DFT results

formula & symmetry & case & method & remark & result \\
\hline
orthorhombic La$_{3}$AgO & No. 63 & (001)-oriented surface & r2SCAN+rVV10 & - & surface energy 1.02 J/m² \\
SrThV2O8 & I-4m2 & - & HSE06 hybrid DFT & - & net magnetic moment 0.00 μB per atom \\
trigonal SrZn$_{2}$Sb$_{2}$ & No. 164 & - & r2SCAN meta-GGA & - & net magnetic moment 0.00 μB per atom \\
chalcopyrite copper gallium disulfide & - & - & derived from AMSET without the carriers' screening of phonons (r2SCAN's bands fitted to HSE06's, with spin-orbit coupling), and from the phonons' Boltzmann equation (r2SCAN) & - & peak figure of merit with holes at 600 K for the lattice scaled from 300 K 0.243 \\
chalcopyrite MgSnAs2 & I-42d & - & r2SCANh, of the electrons alone, at long wavelengths & - & birefringence 0.114; refractive index 3.006 \\
monoclinic dibarium titanate (Ba$_{2}$TiO$_{4}$) & No. 14 & - & r2SCAN meta-GGA & - & lattice thermal conductivity along a at 300 K by the Boltzmann equation in r2SCAN 1.12 W/(m K); lattice thermal conductivity along b at 300 K by the Boltzmann equation in r2SCAN 1.55 W/(m K); lattice thermal conductivity along c at 300 K by the Boltzmann equation in r2SCAN 1.11 W/(m K); free path beyond which half of the heat is carried at 300 K by the Boltzmann equation in r2SCAN 13.0 nm; mean lattice thermal conductivity with one isotope of each element at 300 K by the Boltzmann equation in r2SCAN 1.25 W/(m K); share of the heat-carrying phonons' scattering that is by four-phonon collisions at 300 K by the Boltzmann equation in r2SCAN 13.0 % \\
MgNi4O8 & R-3m & - & r2SCAN+U, with HSE06's ε∞ & - & highest vibration at Γ, with the longitudinal shift 683 cm⁻¹; largest principal refractive index 2.88 \\
trigonal RaSr$_{2}$MgSi$_{2}$O$_{8}$ & No. 164 & - & r2SCAN meta-GGA & - & bulk modulus 110 GPa \\
orthorhombic zirconium digermanide (ZrGe$_{2}$) & No. 63 & (130)-oriented surface & r2SCAN meta-GGA & - & work function 4.16 eV \\
tetragonal FeCo$_{3}$Al$_{2}$ & No. 123 & - & r2SCAN+rVV10 & - & formation energy -0.42 eV per atom \\
pyrochlore manganese pyroantimonate & - & - & r2SCAN meta-GGA & - & calculated band gap 0.37 eV \\
tetragonal K$_{2}$Pd$_{4}$P$_{3}$ & No. 119 & - & r2SCAN meta-GGA & - & density 5.79 g/cm³; energy above competing phases 138 meV/atom; cohesive energy 3.58 eV/atom; states at Fermi level 0.69 per eV per atom \\
monoclinic gallium orthoniobate (GaNbO$_{4}$) & No. 12 & temperature: 300, mass of: Ga, mass: 27.0 & Boltzmann equation in r2SCAN, with Ga's mass set to 27 & - & mean lattice thermal conductivity at 300 K by the Boltzmann equation in r2SCAN, with one element's mass changed 10.29 W/(m K); lattice thermal conductivity in its best direction at 300 K by the Boltzmann equation in r2SCAN, with one element's mass changed 12.88 W/(m K); lattice thermal conductivity in its worst direction at 300 K by the Boltzmann equation in r2SCAN, with one element's mass changed 8.13 W/(m K); ratio of the best direction's lattice thermal conductivity to the worst's at 300 K by the Boltzmann equation in r2SCAN, with one element's mass changed 1.58; mean lattice thermal conductivity with one isotope of each element at 300 K by the Boltzmann equation in r2SCAN, with one element's mass changed 10.29 W/(m K); mean width of the phonons, as a share of their frequency, at 300 K by the Boltzmann equation in r2SCAN, with one element's mass changed 2.42 % \\
MoSi2-type Zr$_{2}$Cu & - & - & r2SCAN with the coupling to phonons & - & Sommerfeld coefficient γ in r2SCAN, with any correction for spin-orbit coupling 5.35 mJ/(mol K²) \\
calcite-type vanadium(III) borate & - & temperature: 300 & Boltzmann equation in PET-OMat, on a structure that the potential relaxed and DFT didn't & without scattering by spins & mean lattice thermal conductivity at 300 K by the Boltzmann equation in a learned potential 30.88 W/(m K); lattice thermal conductivity in its best direction at 300 K by the Boltzmann equation in a learned potential 31.70 W/(m K); lattice thermal conductivity in its worst direction at 300 K by the Boltzmann equation in a learned potential 29.24 W/(m K); ratio of the best direction's lattice thermal conductivity to the worst's at 300 K by the Boltzmann equation in a learned potential 1.08; mean lattice thermal conductivity with one isotope of each element at 300 K by the Boltzmann equation in a learned potential 31.15 W/(m K); lattice thermal conductivity along a at 300 K by the Boltzmann equation in a learned potential 31.70 W/(m K) \\
CoPtF6 & R-3 & - & r2SCAN meta-GGA & - & formation energy -1.84 eV per atom \\